Simulation summary

PET-MAD-S 1.6 (machine-learned potential) gives MoV2C2 (R-3m) a volume per atom of 11 Å^3/atom.
DFT-PBEsol predicts that Pb3SiGe4 (Pmm2) has a vL (polycrystal) of 3.283 km/s, a polycrystalline transverse sound velocity of 1.688 km/s and an elastic Debye temperature θD of 184.1 K.
HISS gives Hf₄PdZn (Cmmm) a theoretical energy band gap of 0.0 eV.
DFT-PBEsol predicts that ordered Zr₀.₅Hf₀.₅C (R3m) (remark: without LO-TO splitting) has a highest phonon wavenumber at q = 0 (without LO–TO splitting) of 669 cm⁻¹.
SevenNet-0 (machine-learned potential) gives AgZn₂AlO₄ (I4̄2m) (remark: without LO-TO splitting) a highest phonon wavenumber at q = 0 (without LO–TO splitting) of 672 cm⁻¹.
OFR2 gives CaYIr2Ga (Imm2) (+1.5% shear strain between [001] and [100]) a DOS near EF (about ±0.2 eV) of 0.534 states/eV per atom, a strain energy of 0.756 meV per atom and a shear component of the stress tensor of 0.717 GPa.
DFT-r2SCAN gives In2Se (P-3m1) (-1.5% biaxial strain in the (11-20) plane, other dimensions held) (remark: without LO-TO splitting) a highest phonon wavenumber at q = 0 (without LO–TO splitting) of 132 cm⁻¹.
DFT-r2SCAN predicts that V6GaSb (Pm-3) has a formation energy per atom of -0.2 eV per atom.
DFT-r2SCAN predicts that NaCdClBr₂ (P2₁/m) has a frequency of the lowest Γ-point optical mode (negative values denote imaginary frequencies) of 42.03 cm⁻¹, an orientationally averaged electronic relative permittivity εr,∞ of 3.136 and an orientationally averaged refractive index in the long-wavelength limit of 1.771.
DFT-PBEsol predicts that AgAlGeSe₄ (I4̄) (remark: doubtful) has an average electron effective mass of 0.16 m_e.
rev-vdW-DF2 gives zinc(II) sulfide (ZnS) (P6₂22) (remark: doubtful: the pseudopotential, basis or grid may have caused an error) a largest normal-mode wavenumber at the simulation cell's Brillouin-zone center of 325.0 cm⁻¹.
optB86b-vdW predicts that GaNbO4 (F-43m) (remark: doubtful) has a mh* (harmonic average over directions) of 3.766 m_e.